Formula, Space group, Case, Functional, Remark, Result, observed
Sc5IrPt4, P4/mmm, -, PET-OMat-S (machine-learned potential), without LO-TO splitting, ω_max(Γ) 286 cm-1, -
alpha-Zr₂N₂S, -, "(11-20) surface, 5.4 Å film", HSE03, -, calculated smallest direct gap 1.499 eV, -
ordered NbW₀.₅Mo₀.₅, F-43m, -, WC, -, electronic DOS in a window of about ±0.4 eV centered on the Fermi energy 0.664 states/eV per atom, -
ordered Ta₀.₆Nb₀.₄N, P-6m2, -, r2SCAN meta-GGA, -, electronic DOS in a window of about ±0.4 eV centered on the Fermi energy 0.079 states/eV per atom, -
As1 Ga2 N1, R3m, "(11-20) surface, 3.6 Å film", DFT (PBEsol), -, surface energy 0.25 J/m2, -
Co1 Ni1 Ru1, Pmm2, -, PBEsol+DMFT, -, maximum long-time d-shell magnetic moment in the paramagnetic phase 0.853 μ_B; largest instantaneous d-shell moment m_inst 1.651 μ_B; mass enhancement factor 1.969, -
TiAl3-type VPt₃, -, -, LDA+SOC, -, electronic DOS in a window of about ±0.4 eV centered on the Fermi energy 1.031 states/eV per atom; largest on-site spin moment 0.286 μ_B; magnitude of the largest atomic orbital magnetic moment 0.037 μ_B, "VPt3 (phase not stated): ordered moment 1 μB (for V, 1.7 K, atomically ordered)"
As2 Be1 Si1, Pmn2₁, -, SOGGA11, -, Voigt–Reuss–Hill shear modulus 48.74 GPa; aggregate Young's modulus Y (VRH) 122.5 GPa; frequency of the highest optical mode at Γ in the computed cell 564.9 cm-1; VRH Poisson's ratio 0.257; longitudinal wave velocity of the polycrystalline aggregate 6.014 km s⁻¹; aggregate shear-wave velocity VS 3.442 km s⁻¹, -
NaAlSi, P4/nmm, "neutral Na vacancy, 24-atom cell, from the pure elements", MS2, doubtful: it includes the strain energy of another functional's geometry, ΔEf 1.17 eV, -
Co1 Mn1 Si2, P4/mmm, "neutral Co on the Mn site (Co_Mn), 32-atom cell, from the pure elements", SOGGA, doubtful: it includes the strain energy of another functional's geometry, ΔEf 0.29 eV, -
Cu5 Pd1, Cmmm, "Zn replacing Pd (Zn_Pd), 25% Zn", r2SCAN meta-GGA, -, a-axis lattice constant 3.637 Å; b-axis lattice constant 10.84 Å; c-axis length 3.651 Å; ⟨d⟩ from the doped site to its 12 NNs 2.566 Å; relative change in volume per atom -0.637 %, -
ordered Sc₂Te₀.₅Se₀.₅, Cmcm, -, DFT (PBEsol), -, calculated band gap Eg 0.00 eV, -
In5AlN4As2, P3m1, -, HSE06 hybrid DFT, -, electronic DOS in a window of about ±0.4 eV centered on the Fermi energy 0.113 states/eV per atom, -
Bi1 Cu3 Sn2, P6₃/mmc, "(10-10) surface, 3.6 Å film", DFT (PBEsol), "doubtful: the k-mesh, or the interpolation on it, may be too coarse", work function 4.34 eV, -
In2 Te1, C2/m, "(100) surface, 12.5 Å film", DFT (PBEsol), -, work function 4.00 eV, -
Mo1 Nb1 Se8 W2, Cm, "neutral missing Se atom (v_Se) (site 7 of 8), 24-atom cell", r²SCAN+D3(BJ), -, electronic DOS in a window of about ±0.4 eV centered on the Fermi energy 0.147 states/eV per atom, -
Ta4MoS3Se7, Cm, "Cl substituting for S (site 1 of 3), 1 in 9", MS1, doubtful: it includes the strain energy of another functional's geometry, energy of substitution -0.45 eV, -
Bi1 Sb1 Te3, -, "neutral Bi on the Sb site (Bi_Sb) in a sheet, 20-atom cell", DFT (PBEsol), -, electron affinity (EA) 4.34 eV, -
Ba1 Cu2 Si1, R-3m, "neutral missing Cu atom (v_Cu), 32-atom cell", r²SCAN+SOC, -, electronic DOS in a window of about ±0.4 eV centered on the Fermi energy 0.407 states/eV per atom, -
Al2 Au2 Sr1, P4/nmm, "neutral Al on the Au site (Al_Au) (5-fold site), 40-atom cell, from the pure elements", DFT (PBEsol), doubtful, ΔEf 1.16 eV, -
Cs3 O4 Re1, I-42m, "(100) surface, 10.1 Å film", r2SCAN meta-GGA, -, calculated band gap Eg 0.93 eV, -
Fe2 Ta1 Ti5, P-4m2, -, r²SCAN-L, -, electronic DOS in a window of about ±0.4 eV centered on the Fermi energy 1.434 states/eV per atom, -
Al2 Hf1 Sc4, R-3m, -, PET-OMAD-S (machine-learned potential), -, elastic modulus C44 38.48 GPa; VRH Poisson's ratio 0.288; longitudinal wave velocity of the polycrystalline aggregate 5.024 km s⁻¹; aggregate shear-wave velocity VS 2.743 km s⁻¹; ΘD (elastic) 333.4 K, -
C1 N1 O2 Sc4, I4/mmm, "Zr replacing Sc (Zr_Sc) (next to 1 C, 1 N and 4 O), 1 in 16", DFT (PBEsol), -, electronic DOS in a window of about ±0.4 eV centered on the Fermi energy 0.210 states/eV per atom, -